DFT results

SeOCl2 (#2)
functional: r2SCAN+rVV10
formation energy per atom: -0.60 eV/atom

AuRb3Si4 (#59)
functional: r2SCAN+rVV10
formation energy per atom: -0.20 eV/atom